Simulation summary

compound, system, theory, remark, A_iso(⁶⁹Ga) [MHz], anisotropic part (A∥ − a_iso)/2 of the ⁶⁹Ga hyperfine interaction [MHz]
β-gallia, "substitutional P on the O site (PO), charge 0, spin 1/2, on the O site with 3 Ga at a mean 1.91 Å, about Cs symmetry, nucleus: Ga with 6 O at 1.94 to 2.08 Å, 4.51 Å from the atom with the most spin, mean of 2 alike", HSE06, this charge is never the stable one; the isotropic part lacks core polarization, 18.2, 1.83